{"formula": "Sc₃Zn₂Ga", "sg": "P3̄m1, #164", "case": "Ti_Sc (8-fold site), 1 in 18", "xc": "OFR2", "remark": "doubtful: it includes the strain energy of another functional's geometry", "energy of substitution [eV]": 0.6}
{"formula": "nickel orthogermanate", "sg": "Fd3̄m, #227", "case": "H_O, 1 in 16", "xc": "r²SCAN+rVV10", "energy of substitution [eV]": 4.0}
{"formula": "InSnI3", "sg": "Cmcm", "case": "Te substituting for I (site 2 of 2), 1 in 18", "xc": "r2SCAN meta-GGA", "remark": "doubtful: it includes the strain energy of another functional's geometry", "energy of substitution [eV]": 1.4}
{"formula": "YPt₂B", "sg": "P3₂12, #153", "case": "Ni_Pt, 1 in 18", "xc": "DFT-LDA", "remark": "doubtful: it includes the strain energy of another functional's geometry", "energy of substitution [eV]": 1.0}
{"formula": "Sr2PdNi3Ge4", "sg": "C222", "case": "As substituting for Ge (site 1 of 3), 1 in 12", "xc": "PET-MAD-S 1.6 (machine-learned potential)", "energy of substitution [eV]": -0.6}
{"formula": "Hf₆CN", "sg": "P3̄1c, #163", "case": "Pb_Hf, 1 in 24", "xc": "DFT (PBEsol)", "energy of substitution [eV]": 1.9}
{"formula": "gittinsite (CaZrSi₂O₇)", "case": "Sb_Si, 1 in 6", "xc": "AM05", "remark": "doubtful: it includes the strain energy of another functional's geometry", "energy of substitution [eV]": 6.3}
{"formula": "monoclinic digallium trisulfide", "sg": "Cc, #9", "case": "Au_Ga (site 1 of 2), 1 in 24", "xc": "BEEF-vdW", "remark": "doubtful: it includes the strain energy of another functional's geometry", "energy of substitution [eV]": 3.3}
{"formula": "TaIrCoAl", "sg": "R3m", "case": "Zn substituting for Al, 1 in 8", "xc": "r2SCAN meta-GGA", "energy of substitution [eV]": 1.4}
{"formula": "Zr₂AuZn", "sg": "I4/mmm, #139", "case": "Mg_Zn, 1 in 8", "xc": "HSE06 hybrid DFT", "energy of substitution [eV]": 0.6}
{"formula": "Ni₆AuIn₄Bi", "sg": "P6̄m2, #187", "case": "Sn_In (site 2 of 3), 1 in 12", "xc": "r2SCAN meta-GGA", "energy of substitution [eV]": 0.0}
{"formula": "ordered Li₂S₀.₅Se₀.₅", "sg": "P4/mmm, #123", "case": "P_S, 1 in 4", "xc": "r2SCAN meta-GGA", "energy of substitution [eV]": 3.5}
{"formula": "L12 AuCu₃", "sg": "Pm3̄m, #221", "case": "Ge_Au, 1 in 8", "xc": "r²SCAN+D3(BJ)", "energy of substitution [eV]": 0.3}
{"formula": "Mg6PtIn2", "sg": "P31m", "case": "Co substituting for Pt, 1 in 6", "xc": "DFT (PBEsol)", "energy of substitution [eV]": 2.5}
{"formula": "4Hc-tantalum(IV) selenide", "case": "Hf_Ta (site 1 of 2), 1 in 16", "xc": "DFT-LDA", "remark": "doubtful: it includes the strain energy of another functional's geometry", "energy of substitution [eV]": -0.8}
{"formula": "CdI2-type hafnium(IV) telluride", "case": "Nb_Hf, 1 in 9", "xc": "HSE06+D3(BJ)", "energy of substitution [eV]": 1.9}
{"formula": "MgPb₄S₂Se₃", "sg": "Cm, #8", "case": "In_Pb (site 4 of 4), 1 in 12", "xc": "DFT-LDA", "remark": "doubtful: it includes the strain energy of another functional's geometry", "energy of substitution [eV]": 0.4}
{"formula": "Ag5Sn", "sg": "R32", "case": "Pb substituting for Ag (next to 10 Ag and 2 Sn), 1 in 20", "xc": "N12", "remark": "doubtful: it includes the strain energy of another functional's geometry", "energy of substitution [eV]": 0.4}
{"formula": "Zr₆RhBi₂", "sg": "P6̄2m, #189", "case": "Ag_Bi, 1 in 6", "xc": "r2SCAN meta-GGA", "energy of substitution [eV]": 1.7}
{"formula": "Pt₂AgSn₄", "sg": "R3̄m, #166", "case": "Al_Sn (4-fold site), 1 in 16", "xc": "HSE06 hybrid DFT", "energy of substitution [eV]": -0.7}
{"formula": "γ-TiAl", "sg": "P4/mmm", "case": "Co substituting for Al, 1 in 16", "xc": "DFT-LDA", "remark": "doubtful: it includes the strain energy of another functional's geometry", "energy of substitution [eV]": 0.6}
{"formula": "K₂BaThS₄", "sg": "P2/m, #10", "case": "Sb_S (next to 2 Ba, 3 K and 1 Th), 1 in 16", "xc": "DFT (PBEsol)", "energy of substitution [eV]": 3.7}
{"formula": "VPd₉Sn₂", "sg": "P4/mmm, #123", "case": "Si_Sn, 1 in 4", "xc": "MS-PBEl", "remark": "doubtful: it includes the strain energy of another functional's geometry", "energy of substitution [eV]": 0.6}
{"formula": "In₂Al₂N₃Sb", "sg": "Pm, #6", "case": "Si_N (site 3 of 6), 1 in 12", "xc": "r2SCAN meta-GGA", "energy of substitution [eV]": 3.1}